First-principles data

Compound & Space group & System & Functional & Result \\
\hline
thallium aluminum fluoride TlAlF₄ & I4/mcm & O_F defect (1-fold site), 1 in 16 & GGA-PBE & largest spin moment on one atom 0.396 μB \\
TiCo4Al & F-43m & neutral Co-on-Al antisite, 24-atom cell & GGA-PBEsol & density of states within about 0.4 eV of the Fermi level 1.286 states/eV per atom; spin polarisation near the Fermi level -41.18 %; net spin moment of the cell 12.18 μB; largest spin moment on one atom 1.331 μB \\